| Crystal | Case | Method | Remark | Result |
|---|---|---|---|---|
| loss of one F atom from adsorbed MoF$_6$ to the Mo(110) surface, leaving MoF$_5$* and F*, at a NH precoverage of 10.7 per nm² | in-plane cell area 1.12 nm² | RPBE//rev-vdW-DF2 | DFT didn't follow the whole path; the clean surface's value is doubtful; it binds differently on the clean surface | energy of the transition state less that on the clean surface, both relative to the gas 1.39 eV |
| an adlayer of iPr-amd on Ni/Si-terminated NiSi(010) (axes b < a < c) | 1.73 nm² cell, iPr-amd: N,N'-diisopropylacetamidinate | r2SCAN+rVV10//rev-vdW-DF2 | not checked against measurements | mean formation energy per adsorbate (0.6 per nm², against CH4(g), NH3(g) and H2(g)) 5.04 eV; mean formation energy per adsorbate (1.2 per nm², against CH4(g), NH3(g) and H2(g)) 5.16 eV; mean formation energy per adsorbate (1.7 per nm², against CH4(g), NH3(g) and H2(g)) 5.52 eV |
| gas-phase dissociative electron attachment e⁻ + Ru(CNMe) → Ru⁻ + CNMe | CNMe: methyl isocyanide | CCSD(T)//ωB97X-D3(BJ) | not checked against measurements; some of this molecule's thresholds have a large triples correction; an atom's spin-orbit lowering may be too small | thermochemical threshold energy at 0 K 0.74 eV |
| amorphous In-Zn mixed oxide with a molar In-to-Zn ratio of 2:1 | O atom (neighbours Zn at 1.93 Å (which has 4 O), In at 2.18 Å (5 O), In at 2.22 Å (5 O), In at 2.44 Å (6 O); 2.55 Å from the defect) at interstitial H (charge -1; as H on metal; nearest metals In at 1.9 Å, In at 2.1 Å, In at 3.6 Å, In at 3.7 Å and In at 3.8 Å) | HSE06 on r2SCAN geometries | such values missed their lab check; a learned potential made the glass; usually not the lowest form at this charge | quadrupole coupling C_Q of ¹⁷O -3.14 MHz; field-gradient asymmetry η 0.80 |